First-principles data

PBEsol predicts that the (110) surface of AuLiGa in F-43m (6.4 Å film) has an electron work function of 3.64 eV.